First-principles data

| Formula | Space group | Functional | Mean electron mass [electron masses] |
|---|---|---|---|
| KHg₂MnBr₈ | P1̄, No. 2 | r²SCAN+U+rVV10 | 1.90 |
| Ca₃P₂ | Ia3̄, No. 206 | r²SCAN+rVV10 | 0.91 |
| AgHI | C2/m, No. 12 | r²SCAN+rVV10 | 0.63 |
| NaMn(SO₄)₂ | C2/m, No. 12 | r²SCAN+U | 14.00 |
| TlFeCl5 | P-1 | r²SCAN+U+rVV10 | 3.20 |
| pyrite-type MgF₂ | - | r²SCAN | 0.52 |
| LaCuMgTe₃ | P2₁/m, No. 11 | r²SCAN+rVV10 | 0.44 |
| Na₂CaHgSb₂ | Pmc2₁, No. 26 | r²SCAN+rVV10 | 0.12 |
| C₁₀H₈Cl₄N₂Zn | P1̄, No. 2 | r²SCAN+rVV10 | 8.40 |
| CsSrSbBr₆ | P312, No. 149 | r²SCAN+rVV10 | 1.10 |
| Ge₇Si₂₅ | P1, No. 1 | r²SCAN | 0.28 |
| Te3Cl2 | P21/c | r²SCAN+rVV10 | 1.60 |